DFT results

r²SCAN predicts that GeO6Ti2 [Pbcn] has a formation energy per atom of -2.8 eV per atom.
HSE06 gives Ga2MgN2 [R-3m] a formation energy per atom of -0.6 eV per atom.
r2SCAN+rVV10 gives ordered Cs1.5Rb0.5PbGe [I-42d] a formation energy per atom of -0.3 eV per atom.
HSE06 gives ordered Hg0.5Cd0.5O [R-3m] a formation energy per atom of -0.7 eV per atom.
r2SCAN+U gives manganese pyroantimonate [P31] a formation energy per atom of -1.8 eV per atom.
r2SCAN+rVV10 predicts that O9TlV3 [C2/m] has a formation energy per atom of -2.2 eV per atom.
r2SCAN+U predicts that Cu2MgO4 [I41/a] has a formation energy per atom of -1.4 eV per atom.
r²SCAN gives Ga4Mg2Sn [I4/mmm] a formation energy per atom of -0.1 eV per atom.
r²SCAN gives CoGa2GeLi2Mn3Ni3 [Imm2] a formation energy per atom of -0.3 eV per atom.
r²SCAN predicts that Cu2LiP3S3Si3 [P31m] has a formation energy per atom of -0.5 eV per atom.
HSE06 gives beryllium diphosphide [I-42d] a formation energy per atom of -0.1 eV per atom.
r²SCAN predicts that MoRuGa2Si2 [F222] has a formation energy per atom of -0.4 eV per atom.
r²SCAN predicts that vanadium(IV) sulfide [I-4m2] has a formation energy per atom of -1.0 eV per atom.
r2SCAN+U predicts that CrO4W [Cmmm] has a formation energy per atom of -2.3 eV per atom.
r²SCAN predicts that Cr3CN2 [P4/mmm] has a formation energy per atom of 0.1 eV per atom.
r²SCAN predicts that Li2NiSi [F-43m] has a formation energy per atom of -0.3 eV per atom.
r²SCAN gives Al2B2O7Sr [R32] a formation energy per atom of -3.1 eV per atom.
HSE06 gives Cd3O4Sr [R-3m] a formation energy per atom of -1.4 eV per atom.
r²SCAN predicts that Be4Cu3Pd [I4/mmm] has a formation energy per atom of -0.2 eV per atom.
r²SCAN gives Al3Ta4Ti [I4/mcm] a formation energy per atom of -0.3 eV per atom.
r²SCAN predicts that H2MgPt [R-3m] has a formation energy per atom of -0.4 eV per atom.
r²SCAN gives Cs2GaLuO4 [Cc] a formation energy per atom of -2.4 eV per atom.
r²SCAN predicts that Al3CuNi [Cmcm] has a formation energy per atom of -0.4 eV per atom.
r²SCAN predicts that AlFeRhTi [P42/mmc] has a formation energy per atom of -0.7 eV per atom.